Formula  Space group  System  Functional  Remark  Result  measured
SnFe₃Si  R3m, #160  -  PET-OMat-S (machine-learned potential)  -  shear modulus (Hill average) 58.10 GPa; Young's modulus (Hill average) 149.1 GPa; elastic constant C11 222.7 GPa; elastic constant C12 101.4 GPa; elastic constant C13 51.49 GPa; elastic constant C33 192.0 GPa  -
orthorhombic lead difluoride  -  +1% (010) biaxial strain, out-of-plane dimension fixed  PBEsol  -  lowest optical phonon at the zone centre (negative if imaginary) 23.42 cm⁻¹; mean electronic relative permittivity 3.648; long-wavelength refractive index (mean over directions) 1.910  unstrained PbF2 (Pnma): refractive index = 1.847 (at 589 nm, cation coordination 9, mean if anisotropic); unstrained PbF2 (fluorite, Fm-3m): electronic permittivity = 2.9 (approximate value)
CuNi₂Co  Cmmm, #65  -  r²SCAN+rVV10  doubtful: it includes the strain energy of another functional's geometry  formation energy 0.06 eV per atom  -
SnSi2  P6/mmm  -  PW91  -  density of states within about 0.2 eV of the Fermi level 0.563 states/eV per atom; mean Fermi velocity 10.82 10⁵ m/s  -
Ga2CO  P3m1  -  SevenNet-0 (machine-learned potential)  -  lowest optical phonon at the zone centre (negative if imaginary) 91.71 cm⁻¹  -
rutile-type manganous fluoride  -  -  r2SCAN  -  transverse speed of sound in a polycrystal 2.722 km/s; elastic Debye temperature 388.6 K  transverse speed of sound = 2.802 km/s (rutile, 298 K, isotropic Hill average from single-crystal elastic constants, ultrasonic pulse), Debye temperature = 367 K (rutile type, derived from elastic constants)
WPb₂ZnO₅  P3m1, #156  -  rev-vdW-DF2  -  computed band gap 0.00 eV  -
CdPbSeTe  P3m1  -  PET-OMat-S (machine-learned potential)  -  volume 37.7 Å³ per atom  -
ordered Hf₀.₅Zr₀.₅N  P6̄m2, #187  -2% equibiaxial strain in (0001)  PET-OMAD-S (machine-learned potential)  -  energy relative to the unstrained cell 15.65 meV/atom; mean in-plane stress, positive in tension -10.94 GPa  -
V4MoN5  R-3m  -  MACE-MPA-0 (machine-learned potential)  -  shear modulus (Hill average) 82.64 GPa; Young's modulus (Hill average) 225.0 GPa; elastic constant C11 387.3 GPa; elastic constant C12 207.0 GPa; elastic constant C13 227.7 GPa; elastic constant C33 339.7 GPa  -
ordered Ga₀.₅Al₀.₅P  Cm, #8  -0.8% equibiaxial strain in (001)  PBEsol  without LO-TO splitting  highest zone-center phonon 445 cm⁻¹  -
Ge₅S₂SeTe₂  I4mm, #107  -  PBE  -  electron effective mass 0.20 electron masses  -
Si2GeSn  P3m1  +3% biaxial strain in the (0001) plane, other dimensions held  PBE  without LO-TO splitting  highest zone-center phonon 346 cm⁻¹  -
ordered Sn₀.₂₅Si₀.₂₅Ge₀.₅  P4̄m2, #115  -  GFN1-xTB (tight binding)  -  volume 25.4 Å³ per atom  -
ordered Si₀.₅Sn₀.₅  R3̄m, #166  -  GFN1-xTB (tight binding)  -  volume 26.5 Å³ per atom  -
Pb2SSe  R-3m  -  SevenNet-0 (machine-learned potential)  -  volume 28.6 Å³ per atom  -